Calculated properties

formula	system	theory	remark	O 1s binding energy shift in the initial-state approximation, relative to the O mean in the pristine film [eV]	O 1s binding energy shift in the initial-state approximation, relative to the same atom without the defect [eV]
a-InGaZnO₄ (low density, 4.75 g/cc)	O atom (bonded to 1 In and 2 Ga; 3.39 Å from the defect) at an O vacancy (charge +2; the missing O was bonded to 3 In and 1 Ga; nearest metals In at 2.0 Å, In at 2.2 Å, Ga at 2.4 Å, In at 2.8 Å and Zn at 3.6 Å)	r²SCAN	not checked against measurements; a learned potential made the glass; includes a lasting rearrangement of the glass; without the cell's charged background, about 0.2 eV higher per unit of positive charge; with the core hole its sign may differ	-0.08	0.05